Computed values

AM05 predicts that Mo₃WN₄ [No. 42] has a density of states N(E) averaged over approximately EF ± 0.4 eV of 0.527 states/eV per atom.